Computed values

ligand-transfer intermediate in the gas-phase reaction TaF5 + Al(CH3)3 → Ta(CH3)F4 + Al(CH3)2F, singlet, with both the old and the new bonds by ωB97X-D3(BJ) => Al–F separation for the bond created by the reaction 1.82 Å, aluminum-fluorine bond order from Mayer analysis for the bond that the reaction forms 0.56
(100) facet of CoSi, Co/Si-terminated, with adsorbed OH, 1.17 nm² cell by rev-vdW-DF2 (remark: not checked against measurements) => integral formation energy per adsorbate at 0.9 nm⁻², H2O(g)/H2(g) references -0.85 eV, integral formation energy per adsorbate at 3.4 nm⁻², H2O(g)/H2(g) references -0.84 eV, integral formation energy per adsorbate at 5.1 nm⁻², H2O(g)/H2(g) references -0.80 eV